Calculated properties

crystal; symmetry; system; functional; remark; result
BaTiS4; C2/c; (001) surface, 11.1 Å film; HSE12; -; theoretical band gap 2.47 eV
Ta2Nb4As3P3; C2; Si substituting for P (next to 3 Nb and 3 Ta), 1 in 9; DFT-HSE06; doubtful: it includes the strain energy of another functional's geometry; substitution energy E_sub 1.58 eV